Simulation summary

Formula, Case, Functional, Substitution energy [eV]
β-BiNbO4, "indium at the bismuth position (7-fold site), 1 in 4", GGA-PBEsol, -0.36